r²SCAN predicts that orthorhombic Cs$_2$Ag$_2$ZrTe$_4$ (space group C222) (gap: HSE06, wavelength: 589, thickness: 500) has a computed Kane energy E$_P$ of the lowest direct interband transition of 0.36 eV.
r²SCAN+U+rVV10 gives monoclinic CrMo$_7$Br$_{16}$Cl$_8$ (space group Cm) (gap: HSE06, wavelength: 589, thickness: 500) a computed Kane energy E$_P$ of the lowest direct interband transition of 0.01 eV.
r²SCAN+U gives spinel MnFe$_2$O$_4$ (space group Fd$\bar{3}$m) (gap: HSE06, wavelength: 589, thickness: 500) a computed Kane energy E$_P$ of the lowest direct interband transition of 0.03 eV.
r²SCAN gives monoclinic Ca$_3$TeO$_6$ (space group P2$_1$/c) (gap: HSE06, wavelength: 589, thickness: 500) a computed Kane energy E$_P$ of the lowest direct interband transition of 0.00 eV.
r²SCAN predicts that tetragonal BaLa$_2$ZnO$_5$ (space group I4/mcm) (gap: HSE06, wavelength: 589, thickness: 500) has a computed Kane energy E$_P$ of the lowest direct interband transition of 0.06 eV.
r²SCAN predicts that Mg2Mn2Ta2O9 (space group P-3c1) (gap: HSE06, wavelength: 589, thickness: 500) has a computed Kane energy E$_P$ of the lowest direct interband transition of 0.00 eV.
r²SCAN predicts that monoclinic KBiO$_2$ (space group C2/c) (gap: HSE06, wavelength: 589, thickness: 500) has a computed Kane energy E$_P$ of the lowest direct interband transition of 0.00 eV.
r²SCAN+rVV10 predicts that chalcopyrite MgSnAs$_2$ (gap: G0W0, wavelength: 589, thickness: 500) has a computed Kane energy E$_P$ of the lowest direct interband transition of 3.87 eV.
r²SCAN gives triclinic Pb$_2$P$_2$O$_7$ (space group P$\bar{1}$) (gap: HSE06, wavelength: 589, thickness: 500) a computed Kane energy E$_P$ of the lowest direct interband transition of 0.03 eV.
r²SCAN gives triclinic Al$_7$Ge$_8$SbO$_{28}$ (space group P1) (gap: HSE06, wavelength: 589, thickness: 500) a computed Kane energy E$_P$ of the lowest direct interband transition of 0.06 eV.
r²SCAN predicts that pyrochlore Y2Ti2O7 (space group Fd-3m) (gap: HSE06, wavelength: 589, thickness: 500) has a computed Kane energy E$_P$ of the lowest direct interband transition of 1.78 eV.
r²SCAN gives Mg3NF3 (space group Pm-3m) (gap: HSE06, wavelength: 589, thickness: 500) a computed Kane energy E$_P$ of the lowest direct interband transition of 5.50 eV.
r²SCAN+U predicts that Ni2SiO4 (space group Fd-3m) (gap: HSE06, wavelength: 589, thickness: 500) has a computed Kane energy E$_P$ of the lowest direct interband transition of 0.00 eV.
r²SCAN predicts that orthorhombic LiSrSb (space group Pnma) (gap: HSE06, wavelength: 589, thickness: 500) has a computed Kane energy E$_P$ of the lowest direct interband transition of 0.00 eV.
r²SCAN gives orthorhombic Ag$_2$GeO$_3$ (space group P2$_1$2$_1$2$_1$) (gap: HSE06, wavelength: 589, thickness: 500) a computed Kane energy E$_P$ of the lowest direct interband transition of 0.05 eV.
r²SCAN predicts that tetragonal LiCu$_2$SbS$_4$ (space group I$\bar{4}$2m) (gap: HSE06, wavelength: 589, thickness: 500) has a computed Kane energy E$_P$ of the lowest direct interband transition of 1.40 eV.